Computed values

PBE+D3(BJ) run on BiSb₃Te₆ (Cm), neutral bismuth on the antimony site (site 3 of 3), 30-atom cell finished: electronic DOS in a window of about ±0.4 eV centered on the Fermi energy = 0.184 states/eV per atom
r2SCAN run on ordered Si₀.₅Sn₀.₃₇₅Ge₀.₁₂₅ (P4̄3m), neutral missing silicon atom, 32-atom cell finished: electronic DOS in a window of about ±0.4 eV centered on the Fermi energy = 0.193 states/eV per atom
PBEsol run on Sc₂Pt₃Si₂ (Pbam) finished: electronic DOS in a window of about ±0.4 eV centered on the Fermi energy = 0.216 states/eV per atom
PBE run on Ta3Nb3C2N4 (Pm), O substituting for N (site 4 of 4), 8.33% O finished: electronic DOS in a window of about ±0.4 eV centered on the Fermi energy = 0.207 states/eV per atom
PBEsol run on MoAlGe (P3212), Ga substituting for Ge, 1 in 9 finished: electronic DOS in a window of about ±0.4 eV centered on the Fermi energy = 0.468 states/eV per atom
PBEsol run on BaFe₂Al₉ (P6/mmm), copper atom occupying an iron lattice site, 16.7% Cu (remark: doubtful) finished: electronic DOS in a window of about ±0.4 eV centered on the Fermi energy = 0.385 states/eV per atom
PBE run on LaPt₅ (P6/mmm) finished: electronic DOS in a window of about ±0.4 eV centered on the Fermi energy = 0.634 states/eV per atom
r2SCAN run on PtAu (R3̄m) finished: electronic DOS in a window of about ±0.4 eV centered on the Fermi energy = 0.588 states/eV per atom
r2SCAN+rVV10 run on ordered Si₁.₅Ge₀.₅C (Imm2) finished: electronic DOS in a window of about ±0.4 eV centered on the Fermi energy = 0.123 states/eV per atom
AM05 run on α-aluminum, substitutional tin dopant, 1 in 27 finished: electronic DOS in a window of about ±0.4 eV centered on the Fermi energy = 0.449 states/eV per atom
PBE run on L12 AgPt₃, manganese atom occupying a silver lattice site, 1 in 8 finished: electronic DOS in a window of about ±0.4 eV centered on the Fermi energy = 0.901 states/eV per atom, spin polarization near EF = 1.33 %, total magnetic moment per cell = 4.428 Bohr magnetons, maximum local spin moment = 3.771 Bohr magnetons
r2SCAN run on HfMoS₂Te₂ (P3m1) finished: electronic DOS in a window of about ±0.4 eV centered on the Fermi energy = 0.371 states/eV per atom
r2SCAN run on ordered Zr₀.₂Ti₀.₈N (R3̄m), neutral boron in an interstitial position, 40-atom cell finished: electronic DOS in a window of about ±0.4 eV centered on the Fermi energy = 0.375 states/eV per atom
WC run on MgMnMo₂N₄ (P3̄m1) finished: electronic DOS in a window of about ±0.4 eV centered on the Fermi energy = 0.293 states/eV per atom, spin polarization near EF = 2.95 %, maximum local spin moment = 3.217 Bohr magnetons
PBEsol run on ordered Sn₀.₂₅Ge₀.₇₅ (Fmm2) finished: electronic DOS in a window of about ±0.4 eV centered on the Fermi energy = 0.106 states/eV per atom
PBE run on Cs4Au7Sn2 (R-3m), Li substituting for Au (6-fold site), 1 in 14 finished: electronic DOS in a window of about ±0.4 eV centered on the Fermi energy = 0.245 states/eV per atom
PBE run on MgAl3 (Cmmm), Si substituting for Al (next to 8 Al and 4 Mg), 1 in 24 finished: electronic DOS in a window of about ±0.4 eV centered on the Fermi energy = 0.342 states/eV per atom
r2SCAN run on L10 NiFe (P4/mmm) finished: electronic DOS in a window of about ±0.4 eV centered on the Fermi energy = 0.557 states/eV per atom, spin polarization near EF = -55.40 %, maximum local spin moment = 2.902 Bohr magnetons; vs measured: Fe0.5Ni0.5 (alloy, Fm-3m): ordered moment = 2.6 μB (for Fe, neutron diffraction and magnetometry)
PBEsol run on W₂MoS₆O₃ (Cmmm) finished: electronic DOS in a window of about ±0.4 eV centered on the Fermi energy = 0.310 states/eV per atom
PBE run on Sr2TaTiO6 (Fm-3m) finished: electronic DOS in a window of about ±0.4 eV centered on the Fermi energy = 0.222 states/eV per atom
PBEsol run on Li₄RhH₄ (I4/m), neutral missing hydrogen atom, 36-atom cell finished: electronic DOS in a window of about ±0.4 eV centered on the Fermi energy = 0.141 states/eV per atom
PBE run on C15 TiCo₂ (Fd3̄m) finished: electronic DOS in a window of about ±0.4 eV centered on the Fermi energy = 1.391 states/eV per atom
r2SCAN run on TiMo₂ReS₈ (Pmm2), neutral titanium on the molybdenum site (site 1 of 2), 24-atom cell finished: electronic DOS in a window of about ±0.4 eV centered on the Fermi energy = 0.271 states/eV per atom
r2SCAN run on TiNiSi₂ (Pmmm) finished: electronic DOS in a window of about ±0.4 eV centered on the Fermi energy = 0.477 states/eV per atom
PBEsol run on ordered Ta₀.₅Nb₀.₅C (Pmm2) finished: electronic DOS in a window of about ±0.4 eV centered on the Fermi energy = 0.739 states/eV per atom
LDA run on AgBa₃N (P6₃/mmc) (remark: doubtful) finished: electronic DOS in a window of about ±0.4 eV centered on the Fermi energy = 0.762 states/eV per atom
SCAN run on PtBiTe (P213) finished: electronic DOS in a window of about ±0.4 eV centered on the Fermi energy = 0.445 states/eV per atom
PBE+D3(BJ) run on GaAlNAs (P3m1), carbon atom occupying a nitrogen lattice site, 25% C (remark: doubtful) finished: electronic DOS in a window of about ±0.4 eV centered on the Fermi energy = 0.135 states/eV per atom
WC run on Nb2VCN2 (I4/mmm), neutral Nb-on-V antisite, 30-atom cell finished: electronic DOS in a window of about ±0.4 eV centered on the Fermi energy = 0.519 states/eV per atom
LDA run on ZrSSe (P6̄m2), chlorine atom occupying a selenium lattice site, 1 in 8 finished: electronic DOS in a window of about ±0.4 eV centered on the Fermi energy = 0.370 states/eV per atom
r2SCAN run on WSiC₂ (P6₃mc), gallium atom occupying a silicon lattice site, 1 in 8 finished: electronic DOS in a window of about ±0.4 eV centered on the Fermi energy = 0.347 states/eV per atom
LDA run on zinc silicon arsenide (ZnSiAs₂) (R3m), gallium atom occupying a zinc lattice site, 14.3% Ga finished: electronic DOS in a window of about ±0.4 eV centered on the Fermi energy = 0.172 states/eV per atom